## CuHf in Pm3̄m, cubic, (110)-oriented surface, 11.3 Å thick film
PW91 results
specific surface energy: 1.67 J/m^2